At the MACE-MPA-0 (machine-learned potential) level, CaLaPt2Zn2 in P-3m1, no. 164 shows an arithmetic mean of the Voigt and Reuss shear moduli of 20.25 GPa, a Hill-averaged Young's modulus of 54.68 GPa, an elastic stiffness coefficient c11 of 113.0 GPa, an elastic stiffness coefficient c12 of 84.05 GPa, an elastic stiffness coefficient c13 of 37.99 GPa and an elastic stiffness coefficient c33 of 60.31 GPa.